First-principles data

Interstitial C in TaN (P-62m) (most stable site, C takes a site of N and pushes that atom out, C next to 5 Ta, host N displaced off the lattice sites) was studied in r²SCAN, where its minimum C-Ta distance equals 2.07 Å and its distance from C to the nearest ideal N lattice site (vacant) equals 0.01 Å.